Computed values

Formula, System, Functional, Remark, ⁶⁷Zn quadrupole coupling C_Q (eQV_zz/h) [MHz]
low-density amorphous InGaZnO4 (4.75 g/cm³), "Zn atom (bonded to 3 O at 1.88 to 1.93 Å), quenched, defect-free, sample ID 6", HSE06 on r2SCAN geometries, such values missed their lab check; a learned potential made the glass, 53.0